Crystal & System & Method & Remark & Result \\
\hline
C₂H₂* → CHC* + H* on Ir(100) & - & r2SCAN+rVV10//rev-vdW-DF2 & not checked against measurements & reaction energy for separately adsorbed reactants and products 0.11 eV \\
Si(100)-(2×1) passivated with one Cl per dimer atom (two per dimer) & etch step Cl(g) → Cl (on its neighbour Si), with none of the surface's bonds parted (the first reaction of Cl• near the C-Si back bond of (*Si)2(*SiCl)CCl; C in place of the reacting Si atom), 1.18 nm² cell & rev-vdW-DF2//r2SCAN+rVV10 & not checked against measurements; a structure isn't fully relaxed; its electronic state is in doubt; without the halogen atom's spin-orbit coupling & reaction energy ΔE_r from the isolated reactants to the product -1.61 eV \\
AlCl₂F(ads) → AlCl₂(ads) + F(ads) on Al-terminated NiAl(100) & - & RPBE//rev-vdW-DF2 & this method puts whole depositions too far uphill & reaction energy for separately adsorbed reactants and products 0.02 eV \\
CH₃CH₂I* → C₂H₅* + I* on Ru(0001) already carrying 5.9 × 10¹⁴ CH₃/cm² & 1.02 nm² cell & rev-vdW-DF2 & not checked against measurements & reaction energy for separately adsorbed reactants and products -1.57 eV \\
CHC* → C2* + H* on the Al-terminated D0₂₃ ZrAl₃(110) surface & - & RPBE//rev-vdW-DF2 & not checked against measurements & reaction energy for separately adsorbed reactants and products 0.36 eV \\
the reaction Hf(CH3)(NH2)Cp2* + H* → Hf(NH2)Cp2* + CH4* on Hf/N-terminated HfN(100) & - & RPBE//rev-vdW-DF2 & this method puts whole depositions too far uphill & reaction energy for separately adsorbed reactants and products -0.07 eV \\
the reaction HBr* → Br* + H* on Sc/Si-terminated ScSi(010) (axes c < a < b) & - & rev-vdW-DF2 & not checked against measurements & reaction energy for separately adsorbed reactants and products -2.59 eV \\
the reaction cyclo[CCH(O)CH2CH2CCHCHCH2]* + O* → cyclo[CCH(O)CH2CH2CCHCHCH]* + OH* on Rh(100) & - & rev-vdW-DF2 & not checked against measurements & reaction energy for separately adsorbed reactants and products -0.34 eV \\
amorphous SiO2 with 4.1 OH per nm² & reaction O-H* + O-SiF3* → (O)2SiF2* + HF (later ligand exchange; following O-H* + SiF4 → O-SiF3* + HF; the grafted Si is bonded to one O of the surface), 1.45 nm² cell & RPBE//r2SCAN+rVV10 & not checked against measurements; one patch of a glass that a learned potential made & reaction energy with products at infinite separation 0.65 eV; energy of reaction to the adsorbed products (desorption not included) 0.64 eV; desorption energy of the gas-phase product 0.01 eV \\
β-Si₃N₄(0001) functionalized with 6.0 NH₂ and 6.0 NH per square nanometer & reaction N-H* + N-Si(NH2)3* → (N)2Si(NH2)2* + NH3 (condensation; following N-H* + SiCl4 → N-SiCl3* + HCl and then N-SiCl3* + NH3 → N-SiCl2(NH2)* + HCl and then N-SiCl2(NH2)* + NH3 → N-SiCl(NH2)2* + HCl and then N-SiCl(NH2)2* + NH3 → N-Si(NH2)3* + HCl; the grafted Si is bonded to one NH of the surface), 1.50 nm² cell & HSE06-D3(BJ)//r2SCAN+rVV10 with a CCSD(T) cluster correction & not checked against measurements & reaction energy ΔE with the products at infinite separation 0.47 eV \\
Al(C₂H₅)Cl* dissociation into AlCl* and C₂H₅* on the Al/Ru-terminated RuAl(110) surface & - & RPBE//rev-vdW-DF2 & this method puts whole depositions too far uphill & reaction energy for separately adsorbed reactants and products -0.15 eV \\
Ta₃N₅ (amorphous) & reaction Ta-N + NH3 → Ta-NH2 + H-N of one molecule with one Ta-N bond, at one 2.2 Å bond picked for a low transition state and for a low product, with the attacked Ta bonded to 6 N, and the leaving N to 3 Ta at angles of 94° and 172° to the bond & r2SCAN on r2SCAN+rVV10 geometries & the same calculation in r2SCAN+rVV10 missed its lab check on reaction energies; a learned potential made the glass; other bonds change too; the search is unsure in glasses with a metal; the attacked bond doesn't fully break & net reaction energy E_rxn (reference: molecule in vacuum and empty glass matrix, negative values favorable) -0.29 eV \\
reaction ZrCpCl3* + SiCl3* → ZrCpCl2* + SiCl4* on Si-terminated ZrSi2(021) (axes c < a < b) & - & r2SCAN+rVV10//rev-vdW-DF2 & this method puts whole depositions too far uphill & reaction energy for separately adsorbed reactants and products 0.63 eV \\
phosphosilicate glass (PSG) with P:Si = 1:8 (Si₃₂P₄O₇₄ model) & reaction P-O + CH3OH → P-OCH3 + H-O of one molecule with one P-O bond, at one 1.56 Å bond picked as typical, with the attacked P bonded to 4 O, and the leaving O to 1 P and 1 Si at an angle of 124° to the bond & PBE0-D3(BJ) on r2SCAN+rVV10 geometries & the same calculation in r2SCAN+rVV10 missed its lab check on reaction energies; the glass is a bond-switching model; the search may have missed a lower form & net reaction energy E_rxn (reference: molecule in vacuum and empty glass matrix, negative values favorable) 1.28 eV \\
otherwise clean InP(110) & reaction C(CH3)3* → H* + CH2C(CH3)2(g) (β-hydride elimination; the group's β H atom goes to a surface P atom that is bonded to its site) at two bonded surface atoms (In-C(CH3)3 and bare P), 1.47 nm² cell & HSE06-D3(BJ)//r2SCAN+rVV10 & not checked against measurements & reaction energy with products at infinite separation 1.14 eV \\
Cu(CF₃C(O)CC(CF₃)O)* → Cu* + CF₃C(O)CC(CF₃)O* at the Al/Cu-terminated η2-CuAl(001) surface, with axes labelled so that b < c < a & - & optB88-vdW//rev-vdW-DF2 & this method puts whole depositions too far uphill & reaction energy for separately adsorbed reactants and products -0.24 eV \\
splitting of surface-bound CH₄ into surface-bound CH₃ and one hydrogen adatom on the molybdenum/silicon-terminated (110) face of tetragonal MoSi₂ & - & RPBE//rev-vdW-DF2 & not checked against measurements & reaction energy for separately adsorbed reactants and products 0.66 eV \\
hydroxylated anatase TiO₂(001), OH_t density = 4.7 nm⁻² (t = terminal) & reaction O-H* + TiBr4 → O-TiBr3* + HBr (first ligand exchange), 1.28 nm² cell & HSE06-D3(BJ)//r2SCAN+rVV10 & not checked against measurements & ΔE_rxn from the separated reactants to the separated products -0.27 eV; reaction energy for the lowest-energy site found, between separated reactants and separated products -0.73 eV; E_rxn with the gaseous product still adsorbed, relative to the separated reactants -0.43 eV; desorption energy of the gas-phase product 0.16 eV \\
Si-rich hydrogenated amorphous silicon nitride (a-SiN:H, 13 at.% H, Si₅₂N₅₆H₁₆ supercell) & reaction Si-Si + NH3 → Si-NH2 + H-Si of one molecule with one Si-Si bond, at one 2.34 Å bond picked as typical, with the attacked Si bonded to 3 N and 1 Si, and the leaving Si to 2 N and 2 Si at angles of 98°, 118° and 121° to the bond & r2SCAN+rVV10 & this method missed its lab check on reaction energies; the glass is a bond-switching model; other bonds change too & net reaction energy E_rxn (reference: molecule in vacuum and empty glass matrix, negative values favorable) 1.07 eV \\
AlH(CH₃)₂Cl(ads) → Al(CH₃)₂Cl(ads) + H(ads) on Al-terminated Ni₂Al₃(101̄1) & - & RPBE//rev-vdW-DF2 & this method puts whole depositions too far uphill & reaction energy for separately adsorbed reactants and products 0.02 eV \\
Ge(111), with one Br on each top Ge atom & etch step F2(g) → 2 F (together on the site's own Ge), with the surface's Ge-Ge (the named bond) and Ge-Ge (the named bond) parted, which frees GeBr2F2 (the first reaction of F2 near the Ge-Ge back bond of (*Ge)2GeBr2; once the site has reacted with 1 Br2), 1.25 nm² cell & HSE06-D3(BJ)//r2SCAN+rVV10 & not checked against measurements; an adsorbed atom starts beneath the surface; includes the strain of a crowded layer & reaction energy ΔE_r from the isolated reactants to the product -8.00 eV \\
H loss from adsorbed SiH₃CH₃ to give SiH₂CH₃* and H* on the Co/Si termination of CoSi(100) after preadsorption of 3.4 CO/nm² & 1.17 nm² cell & r2SCAN+rVV10//rev-vdW-DF2 & not checked against measurements; the slab's lower magnetic state isn't used & reaction energy for separately adsorbed reactants and products -0.17 eV \\
CH₃NH₂* dissociation into CH₃* and NH₂* on the Si/Ti-terminated Ti₅Si₃(0001) surface & - & rev-vdW-DF2 & not checked against measurements; the program warned about an electronic state & reaction energy for separately adsorbed reactants and products -1.96 eV \\
fluorinated monoclinic HfO₂(1̄11) surface at a F coverage of 18.3 nm⁻² & ligand transfer F* + SnCl2 → Cl* + SnFCl, which hands Cl to a top Hf atom (originally bonded to 5 F and 3 O), 1.31 nm² cell & rev-vdW-DF2//r2SCAN+rVV10 & not checked against measurements; the product has a lower form; the starting site has a lower form; the surface is metastable, as it has a lower form & ΔE_rxn (separated reactants → separated products) 2.24 eV \\